Computed values

| Formula | Symmetry | Case | Method | Remark | Result |
|---|---|---|---|---|---|
| SnZr3O8 | I-42m | - | MS2 | doubtful: it includes the strain energy of another functional's geometry | excess enthalpy over a mechanical mixture of P42/nmc ZrO2 and P42/nmc SnO2 -9.942 meV/atom |
| Ni2La2GeAs | P-6m2 | In replacing Ge, site fraction 1/4 | AM05 | - | D(E) averaged from about 0.4 eV below to about 0.4 eV above E_F 0.777 states/eV per atom |